Simulation summary

monolayer NbOF<sub>2</sub> in the NbOI<sub>2</sub> structure, structure relaxed starting from a polar configuration by r²SCAN (remark: not checked against measurements; another form is lower than the polar one) → lattice constant along the metal-oxygen chain axis 3.850 Å, lattice constant along the halogen-bridged axis 5.946 Å, thickness between its outer atomic planes 3.15 Å, metal dimerization (long minus short metal-metal distance across the halogen bridges) 0.557 Å, in-plane 2D polarization 133 pC/m, effective charge of a metal atom over its polar displacement 9.9 e
one-monolayer-thick NbOI<sub>2</sub> nanosheet adopting the NbOI<sub>2</sub> structure type, under +4% uniaxial strain along the chain axis, halide-bridged axis clamped, relaxed from polar starting geometry by r²SCAN (remark: not checked against measurements) → lattice constant along the metal-oxygen chain axis 4.072 Å, lattice constant along the halogen-bridged axis 7.550 Å, thickness between its outer atomic planes 4.56 Å, metal dimerization (long minus short metal-metal distance across the halogen bridges) 1.266 Å, in-plane 2D polarization 219 pC/m, effective charge of a metal atom over its polar displacement 8.0 e